Ti3MoRu3Co (space group P4mm) by MACE-MPA-0 (machine-learned potential) (remark: without LO-TO splitting) -> top zone-centre optical mode 321 1/cm
Pd<sub>3</sub>Ni<sub>3</sub>GeSi<sub>5</sub> (space group No. 99) by HSE06 (remark: without LO-TO splitting) -> top zone-centre optical mode 412 1/cm
CrCuAl (space group No. 107) by PBEsol (remark: not the ground state; doubtful; without LO-TO splitting) -> top zone-centre optical mode 343 1/cm
Ir<sub>8</sub>AgAu (space group No. 10) by PET-OMat-S (machine-learned potential) (remark: without LO-TO splitting) -> top zone-centre optical mode 216 1/cm